PBEsol predicts that monoclinic Al₃N₆Sc₂Y (space group No. 10) (remark: doubtful: the cell and its end members may not have kept one structure) has an energy of mixing from YSc5N6 and YAl5N6 in the P2/m structure of 156.0 meV/atom.